First-principles data

DFT-PBEsol gives monoclinic Zn2Te3O8 (space group C2/c) (+2% biaxial strain in the (001) plane) a longest center-to-vertex distance in the Zn coordination polyhedron of 2.213 angstrom and a strain perpendicular to the (001) plane of -1.394 %.
DFT-PBE predicts that Ca2ZnGe3H2 (space group Pm) (-0.8% biaxial strain in the (100) plane) has a longest center-to-vertex distance in the Zn coordination polyhedron of 1.745 angstrom and a strain perpendicular to the (100) plane of 0.555 %.